Calculated properties

r²SCAN+SOC run on hexagonal LaTaSi3(11-20) slab in P6_3/mmc, No. 194, 9.3 Å film finished: work function Φ = 4.33 eV
r2SCAN run on rhombohedral Mg2Cd3S5 in R3m, No. 160, neutral S-site vacancy (V_{S}) (site 5 of 5), 30-atom cell finished: average outward displacement of the defect's nearest neighbors = -0.224 angstrom, largest displacement of a host atom = 0.782 angstrom
r²SCAN+SOC run on tetragonal Ta4Al5 in I4/mmm, No. 139 finished: computed band gap Eg = 0.00 eV
BEEF-vdW run on trigonal LuRhSn in P31m, No. 157, neutral Lu-site vacancy (V_{Lu}), 27-atom cell, from the pure elements (remark: doubtful: it includes the strain energy of another functional's geometry) finished: formation energy E_f = 3.00 eV